DFT results

- KCuTe2 in P21/c, temperature: 300: Boltzmann equation in the hybrid HSE06 HSE06 lattice thermal conductivity κ_lat at 300 K, averaged over x, y and z 0.80 W/mK, lowest directional lattice thermal conductivity at 300 K from the Boltzmann transport equation with HSE06 0.35 W/mK, κ_ph anisotropy ratio (max/min, 300 K, HSE06-BTE) 2.81, phonon ⟨Γ/ω⟩ at 300 K (HSE06, BTE) 3.85 %, relative coherence contribution to the lattice thermal conductivity at 300 K (BTE, HSE06) 10.75 %
- Cu1 In1 Te2 in I-42d, no. 122, temperature: 300: Boltzmann equation in the hybrid HSE06 HSE06 lattice thermal conductivity κ_lat at 300 K, averaged over x, y and z 6.9 W/mK, lowest directional lattice thermal conductivity at 300 K from the Boltzmann transport equation with HSE06 6.82 W/mK, κ_ph anisotropy ratio (max/min, 300 K, HSE06-BTE) 1.03, phonon ⟨Γ/ω⟩ at 300 K (HSE06, BTE) 1.40 %, relative coherence contribution to the lattice thermal conductivity at 300 K (BTE, HSE06) 2.00 %; vs experiment: thermal conductivity = 4.9 W/(m K) (chalcopyrite, 300 K)
- Nd2MgNiO6 in P21/c, temperature: 300: Boltzmann equation in the hybrid HSE06 HSE06 lattice thermal conductivity κ_lat at 300 K, averaged over x, y and z 5.52 W/mK, lowest directional lattice thermal conductivity at 300 K from the Boltzmann transport equation with HSE06 5.10 W/mK, κ_ph anisotropy ratio (max/min, 300 K, HSE06-BTE) 1.20, mean fractional phonon linewidth ⟨Γ/ω⟩ at T = 300 K from HSE06 2.2 %, relative coherence contribution to the lattice thermal conductivity at 300 K (BTE, HSE06) 7.37 %
- Ag2 Ga1 In1 O4 in C2/m, no. 12, temperature: 300: Boltzmann equation in the hybrid HSE06 HSE06 lattice thermal conductivity κ_lat at 300 K, averaged over x, y and z 13.91 W/mK, lowest directional lattice thermal conductivity at 300 K from the Boltzmann transport equation with HSE06 9.68 W/mK, κ_ph anisotropy ratio (max/min, 300 K, HSE06-BTE) 2.23, mean fractional phonon linewidth ⟨Γ/ω⟩ at T = 300 K from HSE06 2.1 %, relative coherence contribution to the lattice thermal conductivity at 300 K (BTE, HSE06) 2.00 %
- Ac1 As1 O1 in P222_1, no. 17, temperature: 300: Boltzmann equation in the hybrid HSE06 HSE06 lattice thermal conductivity κ_lat at 300 K, averaged over x, y and z 2.7 W/mK, lowest directional lattice thermal conductivity at 300 K from the Boltzmann transport equation with HSE06 1.46 W/mK, κ_ph anisotropy ratio (max/min, 300 K, HSE06-BTE) 2.39, phonon ⟨Γ/ω⟩ at 300 K (HSE06, BTE) 1.72 %, relative coherence contribution to the lattice thermal conductivity at 300 K (BTE, HSE06) 4.95 %
- Cu2 In2 S5 Zn1 in C222_1, no. 20, temperature: 300: Boltzmann equation in the hybrid HSE06 HSE06 lattice thermal conductivity κ_lat at 300 K, averaged over x, y and z 7.65 W/mK, lowest directional lattice thermal conductivity at 300 K from the Boltzmann transport equation with HSE06 7.16 W/mK, κ_ph anisotropy ratio (max/min, 300 K, HSE06-BTE) 1.13, phonon ⟨Γ/ω⟩ at 300 K (HSE06, BTE) 2.16 %
- Be1 Ca1 Nd1 O5 Y1 in Pna2_1, no. 33, temperature: 300: Boltzmann equation in the hybrid HSE06 HSE06 lattice thermal conductivity κ_lat at 300 K, averaged over x, y and z 3.61 W/mK, lowest directional lattice thermal conductivity at 300 K from the Boltzmann transport equation with HSE06 3.15 W/mK, κ_ph anisotropy ratio (max/min, 300 K, HSE06-BTE) 1.24, phonon ⟨Γ/ω⟩ at 300 K (HSE06, BTE) 2.13 %, relative coherence contribution to the lattice thermal conductivity at 300 K (BTE, HSE06) 15.68 %
- Zn2SiS4 in I-4, temperature: 300: Boltzmann equation in the hybrid HSE06 HSE06 lattice thermal conductivity κ_lat at 300 K, averaged over x, y and z 10.7 W/mK, lowest directional lattice thermal conductivity at 300 K from the Boltzmann transport equation with HSE06 10.43 W/mK, κ_ph anisotropy ratio (max/min, 300 K, HSE06-BTE) 1.04, phonon ⟨Γ/ω⟩ at 300 K (HSE06, BTE) 1.14 %, relative coherence contribution to the lattice thermal conductivity at 300 K (BTE, HSE06) 0.75 %